DFT results

1. dissociation of adsorbed CH2NH into CHNH* and H* on Al-terminated Al3Ti(110): harmonic transition-state theory on RPBE//rev-vdW-DF2 log10 kf(200 °C) in s⁻¹ 6.6, log10 kf(300 °C) in s⁻¹ 7.7, log10 kf(400 °C) in s⁻¹ 8.5, log10 of the site-normalized backward rate constant in s⁻¹ at unit coverages, 300 °C 10.5, common logarithm of the reaction probability per molecule striking the surface from the gas at 300 °C -3.5
2. the reaction AlH3(N(CH3)3)* → AlH2(N(CH3)3)* + H* on Mo(110): harmonic transition-state theory on rev-vdW-DF2 (remark: this method missed its lab check on barriers; it probably has a faster way to split) log10 kf(200 °C) in s⁻¹ 12.5, log10 kf(300 °C) in s⁻¹ 12.6, log10 kf(400 °C) in s⁻¹ 12.6, log10 of the site-normalized backward rate constant in s⁻¹ at unit coverages, 300 °C 10.8, common logarithm of the reaction probability per molecule striking the surface from the gas at 300 °C 0.0
3. reaction Ti(CH3)* + H* → Ti* + CH4* on Al-terminated γ-TiAl(110): harmonic transition-state theory on r2SCAN+rVV10//rev-vdW-DF2 (remark: the same calculation in rev-vdW-DF2 missed its lab check on barriers; the energy of spin polarization is rev-vdW-DF2's; the saddle is only one stage's, and another may be higher; DFT didn't follow the whole path; the slab's lower magnetic state isn't used) log10 of the forward rate constant in s⁻¹ at 200 °C, per site at unit coverages 4.0, log10 of the forward rate constant in s⁻¹ at 300 °C, per site at unit coverages 5.7, log10 of the forward rate constant in s⁻¹ at 400 °C, per site at unit coverages 6.9, log10 of the site-normalized backward rate constant in s⁻¹ at unit coverages, 300 °C 10.0
4. reaction Mo((CH3)3CN)2(N(CH3)2)* → Mo((CH3)3CN)2* + N(CH3)2* on Si-terminated hexagonal MoSi2(10-11): harmonic transition-state theory on rev-vdW-DF2 (remark: this method missed its lab check on barriers) log10 kf(200 °C) in s⁻¹ 9.9, log10 kf(300 °C) in s⁻¹ 10.5, log10 kf(400 °C) in s⁻¹ 10.9, log10 of the site-normalized backward rate constant in s⁻¹ at unit coverages, 300 °C 6.1